## Li₂ZnSnS₄ (#7)
r2SCAN results
static relative permittivity ε_s entering the polaron model: 7.4
mean longitudinal optical phonon energy ħω_LO: 44 meV